Simulation summary

CdRb2Sn (Cmcm) was studied in PET-OMAD-S (machine-learned potential), where its formation energy equals -0.19 eV per atom.
Within DFT-HSE06, a neutral lanthanum vacancy defect (VLa) (next to 3 Pt) in IrLa8Pt5 (I-4) (28-site supercell, all Δμ = 0 relative to the elemental phases) (remark: doubtful: it includes the strain energy of another functional's geometry) is found to have a formation energy of 2.05 eV.
Within AM05, CaZnSn (Pnma) is found to have a density of states within about 0.4 eV of the Fermi level of 0.254 states/eV per atom.
The (001) surface of Co3Si (Cmcm) (10.9 Å film) was studied in PBEsol+DMFT, where its calculated band gap equals 0.00 eV. In the lab, bulk Co3Si (phase not stated) shows a band gap of 0 eV (metallic, no gap).
Within DFT-r2SCAN, B2 AlPt (Pm-3m) is found to have an extinction coefficient at 193 nm of 1.518.
Within HSE12, Mg2PtAl (P63/mmc) is found to have a density of states within about 0.2 eV of the Fermi level of 0.231 states/eV per atom.
Within DFT-r2SCAN, a neutral Co vacancy in Co2AgCu (I4/mmm) (36-atom cell) is found to have a density of states within about 0.4 eV of the Fermi level of 0.619 states/eV per atom, a spin polarisation near the Fermi level of -56.05 %, a net spin moment of the cell of 31.4 μB and a largest spin moment on one atom of 2.026 μB.
A neutral Mg-on-Al antisite in Mg3Ag4Al (R-3m) (32-atom cell, from the pure elements) was studied in DFT-PBEsol, where its formation energy equals -0.13 eV.
The (11-20) surface of La2CoCuO6 (R-3) (8.2 Å film) was studied in DFT-r2SCAN (remark: doubtful), where its largest spin moment on one atom equals 2.200 μB.
Within DFT (LDA), a (110)-oriented Ag4AlLa5 surface (P4/mmm) (10.6-Å-thick slab) is found to have a density of states within about 0.2 eV of the Fermi level of 1.125 states/eV per atom.
Pb-site Er in alpha-lead dioxide (1 in 16) was studied in DFT-PBEsol, where its net spin moment of the cell equals 4.074 μB and its largest spin moment on one atom equals 3.067 μB.
Ga substituting for Cd (site 3 of 3) in MgCd6Te7 (Cm) (1 in 12) was studied in vdW-DF2 (remark: doubtful: it includes the strain energy of another functional's geometry), where its substitution energy equals 0.67 eV.